| crystal | case | method | remark | calculated mean energy of the lowest impurity band in the gap (above the valence band edge) [eV] | calculated bottom of the lowest impurity band in the gap (above the valence band edge) [eV] | calculated top of the lowest impurity band in the gap (above the valence band edge) [eV] | filling of the lowest impurity band in the gap [%] | share on Ti of the lowest impurity band in the gap [%] | share on Ti's neighbors of the lowest impurity band in the gap [%] |
|---|---|---|---|---|---|---|---|---|---|
| 4H-SiC:Ti (P63mc, [Ti] = 1.3×10²¹ cm⁻³, 2.78% of C sites) | neutral dopant in a periodic supercell, quasi-cubic site with 4 Si neighbors, undoped r2SCAN lattice parameters, Cs site symmetry, without SOC | TASK on r2SCAN geometries | not checked against measurements | 1.10 | 0.98 | 1.21 | 100 | 45 | 25 |